hexagonal WTe (space group No. 176), (11$\bar{2}$0)-oriented surface / r2SCAN+rVV10 / electron work function 5.02 eV
cubic CuSi$_{2}$ (space group No. 225), (211)-oriented surface / r2SCAN / electron work function 4.76 eV
K2Mg2Zn15 (space group R-3m), (10-11) surface / r2SCAN / electron work function 2.96 eV
Mg2Pd (space group P6222), (10-11) surface / r2SCAN / electron work function 3.38 eV
hexagonal ScZrTc$_{4}$ (space group No. 186), (21$\bar{3}$0)-oriented surface / r2SCAN / electron work function 3.92 eV
cubic Li$_{2}$AgAu (space group No. 225), (221)-oriented surface / PBEsol / electron work function 3.50 eV
HfCu (space group P4/nmm), (110) surface / r2SCAN / electron work function 4.29 eV
TiTaRe2 (space group P4/mmm), (221) surface / r2SCAN / electron work function 4.22 eV
tetragonal MgNb$_{2}$Si$_{2}$ (space group No. 127), (221)-oriented surface / r2SCAN / electron work function 4.23 eV
rhombohedral Sr$_{6}$Ca$_{2}$YO$_{9}$ (space group No. 148), (2$\bar{1}$$\bar{1}$6)-oriented surface / r2SCAN+rVV10 / electron work function 2.99 eV
tetragonal TlCu$_{2}$Se$_{2}$ (space group No. 139), (103)-oriented surface / r2SCAN / electron work function 4.87 eV
tetragonal KCu$_{2}$Se$_{2}$ (space group No. 139), (001)-oriented surface / r2SCAN+rVV10 / electron work function 2.02 eV
hexagonal ScBeSi (space group No. 194), (11$\bar{2}$4)-oriented surface / r2SCAN / electron work function 4.06 eV
Mg4O (space group R-3m), (01-12) surface / r2SCAN / electron work function 3.43 eV
LiCd3 (space group Pm-3m), (111) surface / LDA / electron work function 4.32 eV
orthorhombic Pd$_{5}$Al$_{3}$ (space group No. 55), (010)-oriented surface / r2SCAN / electron work function 4.39 eV
monoclinic ZrTe$_{2}$Se (space group No. 11), (10$\bar{3}$)-oriented surface / r2SCAN+D4 / electron work function 4.73 eV
hexagonal ordered W$_{0.5}$Mo$_{1.5}$N$_{3}$ (space group No. 193), (11$\bar{2}$2)-oriented surface / r2SCAN / electron work function 4.75 eV
tetragonal Ti$_{4}$NbN$_{5}$ (space group No. 87), (001)-oriented surface / r2SCAN / electron work function 2.81 eV
monoclinic Sr$_{3}$Ge$_{2}$P$_{2}$ (space group No. 11), (20$\bar{1}$)-oriented surface / r2SCAN+rVV10 / electron work function 2.47 eV
Cu4Se5S (space group Pmmn), (100) surface / r2SCAN / electron work function 5.38 eV
Cs6SBr (space group C2/m), (010) surface / r2SCAN+rVV10 / electron work function 1.99 eV
hexagonal hafnium monoxide (HfO) (space group No. 189), (10$\bar{1}$1)-oriented surface / r2SCAN / electron work function 3.24 eV
L12 scandium trialuminide, (111)-oriented surface / r2SCAN / electron work function 4.37 eV